First-principles data

[PBE] AgMg2 (I4/mmm), Mg-site Sn, 1 out of 18 (remark: doubtful: it includes the strain energy of another functional's geometry): ΔE_sub = 0.3 eV